Calculated properties

Crystal	System	Method	Remark	C_Q (e²qQ/h) of ⁷¹Ga [MHz]
amorphous-phase InGaZnO4	Ga atom (bonded to 4 O; to 5 O without the defect; 3.59 Å from the defect) at an O vacancy holding one H (charge +1; as H on metal; the missing O was bonded to 3 In and 1 Zn; nearest metals Zn at 2.1 Å, In at 2.1 Å, In at 2.6 Å, In at 2.8 Å and Ga at 3.0 Å)	LAK on r²SCAN geometries	such values missed their lab check; a learned potential made the glass; the structure isn't a minimum in HSE06	-30.6